Calculated properties

| compound | symmetry | theory | calculated band gap [eV] |
|---|---|---|---|
| MgPd2Ga | Fm-3m, #225 | DFT (LDA) | 0.00 |
| VReS3Se | P3m1, #156 | r2SCAN+D3(BJ)+SOC | 0.00 |